When orthorhombic BaSbF$_{5}$ (Pbcm, #57) is calculated with r2SCAN meta-GGA, the Sb quadrupolar coupling constant C$_{Q}$ (absolute value) is 397 MHz and the highest Sb NQR frequency is 119 MHz.
We ran r2SCAN meta-GGA on cubic molybdenum rhenium carbide (Mo$_{3}$Re$_{2}$C) (P4$_{1}$32, #213) and found that its Re quadrupolar coupling constant C$_{Q}$ (absolute value) is 369 MHz, its highest Re NQR frequency is 111 MHz, its carbon electric field gradient (V$_{zz}$) is -0.96 ×10²¹ V/m² and its asymmetry parameter of the electric field gradient at C is 0.00.